Calculated properties

## Bi<sub>2</sub>Sn<sub>2</sub>Se<sub>5</sub> [P-3m1]
HSE06+D3 results
formation enthalpy: -0.44 eV per atom

## ScAuZn [Cmcm]
DFT-r2SCAN results
formation enthalpy: -0.67 eV per atom

## Y<sub>2</sub>Zr<sub>3</sub>Ge<sub>4</sub> [Pnma]
DFT (LDA) results
formation enthalpy: -0.98 eV per atom

## CsO$_2$Sm [P6$_3$/mmc]
DFT-r2SCAN results
formation enthalpy: -2.81 eV per atom

## ClMoO$_4$Tb [C2/m]
DFT-r2SCAN results
formation enthalpy: -2.75 eV per atom

## Mg<sub>2</sub>Ir<sub>5</sub>AlB<sub>2</sub> [P4/mbm]
DFT-r2SCAN results
formation enthalpy: -0.67 eV per atom

## Hf2ZrGe2 [P4/mbm]
DFT-r2SCAN results
formation enthalpy: -0.80 eV per atom

## Sr<sub>3</sub>Bi<sub>2</sub>Se<sub>6</sub> [R-3m]
r²SCAN+rVV10 results
formation enthalpy: -1.47 eV per atom

## 2H-VSe2 [P63/mmc]
r²SCAN+rVV10 results
formation enthalpy: -0.85 eV per atom

## AuHg [Pm-3m]
DFT-r2SCAN results
formation enthalpy: 0.11 eV per atom

## Ti2Pd9Sb [P4/mmm]
DFT-r2SCAN results
formation enthalpy: -0.56 eV per atom

## BaPt2Bi2 [P21/m]
DFT-r2SCAN results
formation enthalpy: -0.69 eV per atom

## W<sub>2</sub>NiB<sub>2</sub> [Immm]
DFT-r2SCAN results
formation enthalpy: -0.46 eV per atom

## Ti<sub>4</sub>Al<sub>3</sub>C<sub>6</sub> [P6<sub>3</sub>/mmc]
DFT-r2SCAN results
formation enthalpy: -0.65 eV per atom

## Sb<sub>2</sub>S [P-3m1]
r²SCAN+rVV10 results
formation enthalpy: -0.11 eV per atom

## ZnS [P6222]
r²SCAN+rVV10 results
formation enthalpy: -0.80 eV per atom
measured: ZnS (phase not stated): formation enthalpy = -205.6 kJ/mol (298 K)

## AgCuHgSnTe<sub>4</sub> [I-4]
r²SCAN+rVV10 results
formation enthalpy: -0.15 eV per atom

## Hg7Cd8OsTe8S8 [P1]
r²SCAN+rVV10 results
formation enthalpy: -0.31 eV per atom

## TaV<sub>15</sub>Si<sub>8</sub>O<sub>56</sub> [R3]
DFT-r2SCAN results
formation enthalpy: -2.60 eV per atom

## RbKTe<sub>2</sub> [Pmc2<sub>1</sub>]
HSEsol results
formation enthalpy: -0.93 eV per atom

## Cs<sub>3</sub>AuSn<sub>4</sub> [Pmmn]
DFT-r2SCAN results
formation enthalpy: -0.43 eV per atom

## CaNiIn<sub>2</sub> [Cmcm]
DFT-r2SCAN results
formation enthalpy: -0.44 eV per atom

## AgScS<sub>2</sub> [R3m]
HSE06+D3 results
formation enthalpy: -1.45 eV per atom

## V15Mo [Pm-3m], no spin
DFT-r2SCAN results
formation enthalpy: -0.02 eV per atom